Calculated properties

non-crystalline Ga-Zn oxide of metal composition Ga:Zn = 2:1, Zn atom (bonded to 4 O; 3.96 Å from the defect) at an O vacancy holding one H (charge -1; as H on metal; the missing O was bonded to 2 Ga and 1 Zn; nearest metals Ga at 1.4 Å, Zn at 1.8 Å, Ga at 2.2 Å, Ga at 3.1 Å and Ga at 3.2 Å) / DFT-r2SCAN (remark: not checked against measurements; a learned potential made the glass; metals trap two of the electrons; without the cell's charged background, about 0.2 eV higher per unit of positive charge; with the core hole its sign may differ) / Zn 1s binding energy shift without final-state effects, relative to the Zn average in the defect-free film: -0.17 eV / initial-state chemical shift of the Zn 1s XPS binding energy from the same atom's defect-free value: 0.32 eV
non-crystalline Ga-Zn oxide of metal composition Ga:Zn = 1:5, Zn atom (bonded to 5 O; to 4 O without the defect; 3.35 Å from the defect) at an O vacancy (charge +2; the missing O was bonded to 4 Zn; nearest metals Zn at 1.6 Å, Zn at 1.9 Å, Zn at 2.2 Å, Zn at 2.5 Å and Zn at 3.1 Å) / DFT-r2SCAN (remark: not checked against measurements; a learned potential made the glass; includes a lasting rearrangement of the glass; without the cell's charged background, about 0.2 eV higher per unit of positive charge; with the core hole its sign may differ) / Zn 1s binding energy shift without final-state effects, relative to the Zn average in the defect-free film: 0.10 eV / initial-state chemical shift of the Zn 1s XPS binding energy from the same atom's defect-free value: -0.45 eV
amorphous In-Ga-Zn oxide (In:Ga:Zn = 5:1:6), Zn atom (bonded to 4 O; 3.08 Å from the defect) at interstitial H (charge -1; as a hydroxyl; nearest metals Ga at 2.4 Å, In at 2.5 Å, Ga at 2.5 Å, Zn at 2.6 Å and Zn at 2.6 Å) / DFT-r2SCAN (remark: not checked against measurements; a learned potential made the glass; it may ionize in a larger cell; metals trap two of the electrons, and in HSE06 such forms are almost never as stable as charge +1; includes a lasting rearrangement of the glass; without the cell's charged background, about 0.2 eV higher per unit of positive charge; with the core hole its sign may differ) / Zn 1s binding energy shift without final-state effects, relative to the Zn average in the defect-free film: -0.23 eV / initial-state chemical shift of the Zn 1s XPS binding energy from the same atom's defect-free value: -0.20 eV
non-crystalline In-Zn oxide of metal composition In:Zn = 1:3, Zn atom (bonded to 4 O; 3.86 Å from the defect) at interstitial H (charge +1; as a hydroxyl; nearest metals Zn at 2.3 Å, Zn at 2.5 Å, In at 2.8 Å, In at 2.8 Å and In at 3.0 Å) / DFT-r2SCAN (remark: not checked against measurements; a learned potential made the glass; includes a lasting rearrangement of the glass; without the cell's charged background, about 0.2 eV higher per unit of positive charge; with the core hole its sign may differ) / Zn 1s binding energy shift without final-state effects, relative to the Zn average in the defect-free film: 0.11 eV / initial-state chemical shift of the Zn 1s XPS binding energy from the same atom's defect-free value: 0.16 eV
amorphous In-Ga-Zn oxide (In:Ga:Zn = 1:1:2), Zn atom (bonded to 4 O; 2.66 Å from the defect) at interstitial H (charge -1; as a hydroxyl; nearest metals Zn at 2.2 Å, In at 2.4 Å, Zn at 2.4 Å, Zn at 2.7 Å and Zn at 3.0 Å) / DFT-r2SCAN (remark: not checked against measurements; a learned potential made the glass; it may ionize in a larger cell; metals trap two of the electrons, and in HSE06 such forms are almost never as stable as charge +1; without the cell's charged background, about 0.2 eV higher per unit of positive charge; with the core hole its sign may differ) / Zn 1s binding energy shift without final-state effects, relative to the Zn average in the defect-free film: -0.24 eV / initial-state chemical shift of the Zn 1s XPS binding energy from the same atom's defect-free value: 0.05 eV
a-In–Ga–Zn–O with cation ratio In:Ga:Zn = 2:1:3, Zn atom (bonded to 4 O; 3.99 Å from the defect) at an O vacancy holding one H (charge -1; as H on metal; the missing O was bonded to 2 In, 1 Ga and 1 Zn; nearest metals In at 2.0 Å, In at 2.2 Å, Zn at 2.5 Å, Ga at 3.0 Å and Zn at 3.1 Å) / DFT-r2SCAN (remark: not checked against measurements; a learned potential made the glass; metals trap two of the electrons, and in HSE06 such forms are almost never as stable as charge +1; without the cell's charged background, about 0.2 eV higher per unit of positive charge; with the core hole its sign may differ) / Zn 1s binding energy shift without final-state effects, relative to the Zn average in the defect-free film: -0.17 eV / initial-state chemical shift of the Zn 1s XPS binding energy from the same atom's defect-free value: 0.03 eV
non-crystalline Ga-Zn oxide of metal composition Ga:Zn = 1:1, Zn atom (bonded to 4 O; 3.16 Å from the defect) at interstitial H (charge -1; as a hydroxyl; nearest metals Zn at 2.2 Å, Zn at 2.3 Å, Zn at 2.4 Å, Zn at 2.5 Å and Zn at 2.8 Å) / DFT-r2SCAN (remark: not checked against measurements; a learned potential made the glass; metals trap two of the electrons; includes a lasting rearrangement of the glass; without the cell's charged background, about 0.2 eV higher per unit of positive charge; with the core hole its sign may differ) / Zn 1s binding energy shift without final-state effects, relative to the Zn average in the defect-free film: -0.03 eV / initial-state chemical shift of the Zn 1s XPS binding energy from the same atom's defect-free value: 0.72 eV
amorphous In-Ga-Zn oxide (In:Ga:Zn = 3:2:1), Zn atom (bonded to 4 O; 2.94 Å from the defect) at an O vacancy (charge +2; the missing O was bonded to 2 In, 1 Ga and 1 Zn; nearest metals In at 2.4 Å, In at 2.5 Å, Ga at 2.6 Å, Zn at 2.9 Å and Zn at 3.0 Å) / DFT-r2SCAN (remark: not checked against measurements; a learned potential made the glass; without the cell's charged background, about 0.2 eV higher per unit of positive charge; with the core hole its sign may differ) / Zn 1s binding energy shift without final-state effects, relative to the Zn average in the defect-free film: 0.04 eV / initial-state chemical shift of the Zn 1s XPS binding energy from the same atom's defect-free value: 0.18 eV
non-crystalline Ga-Zn oxide of metal composition Ga:Zn = 1:2, Zn atom (bonded to 3 O and 1 H; to 3 O without the defect; 1.74 Å from the defect) at interstitial H (charge -1; as H on metal; nearest metals Ga at 1.6 Å, Zn at 1.7 Å, Zn at 2.8 Å, Ga at 3.1 Å and Zn at 3.4 Å) / DFT-r2SCAN (remark: not checked against measurements; a learned potential made the glass; usually not the lowest form at this charge; includes a lasting rearrangement of the glass; without the cell's charged background, about 0.2 eV higher per unit of positive charge; with the core hole its sign may differ) / Zn 1s binding energy shift without final-state effects, relative to the Zn average in the defect-free film: 0.08 eV / initial-state chemical shift of the Zn 1s XPS binding energy from the same atom's defect-free value: -0.43 eV
non-crystalline In-Zn oxide of metal composition In:Zn = 1:2, Zn atom (bonded to 4 O; 3.36 Å from the defect) at an O vacancy holding one H (charge +1; as H on metal; the missing O was bonded to 1 In and 3 Zn; nearest metals Zn at 1.9 Å, Zn at 1.9 Å, In at 2.4 Å, Zn at 2.8 Å and In at 3.0 Å) / DFT-r2SCAN (remark: not checked against measurements; a learned potential made the glass; includes a lasting rearrangement of the glass; without the cell's charged background, about 0.2 eV higher per unit of positive charge; with the core hole its sign may differ) / Zn 1s binding energy shift without final-state effects, relative to the Zn average in the defect-free film: -0.17 eV / initial-state chemical shift of the Zn 1s XPS binding energy from the same atom's defect-free value: -0.24 eV
non-crystalline Ga-Zn oxide of metal composition Ga:Zn = 5:1, Zn atom (bonded to 4 O; 2.52 Å from the defect) at interstitial H (charge +1; as a hydroxyl; nearest metals Ga at 2.4 Å, Zn at 2.5 Å, Ga at 3.0 Å, Ga at 3.1 Å and Ga at 3.2 Å) / DFT-r2SCAN (remark: not checked against measurements; a learned potential made the glass; without the cell's charged background, about 0.2 eV higher per unit of positive charge; with the core hole its sign may differ) / Zn 1s binding energy shift without final-state effects, relative to the Zn average in the defect-free film: -0.03 eV / initial-state chemical shift of the Zn 1s XPS binding energy from the same atom's defect-free value: 0.28 eV
amorphous In-Zn oxide (In:Zn = 1:5), Zn atom (bonded to 4 O; to 5 O without the defect; 2.55 Å from the defect) at an O vacancy holding one H (charge +1; as H on metal; the missing O was bonded to 4 Zn; nearest metals Zn at 1.9 Å, Zn at 2.0 Å, Zn at 2.0 Å, Zn at 2.6 Å and In at 3.0 Å) / DFT-r2SCAN (remark: not checked against measurements; a learned potential made the glass; without the cell's charged background, about 0.2 eV higher per unit of positive charge; with the core hole its sign may differ) / Zn 1s binding energy shift without final-state effects, relative to the Zn average in the defect-free film: 0.40 eV / initial-state chemical shift of the Zn 1s XPS binding energy from the same atom's defect-free value: 0.39 eV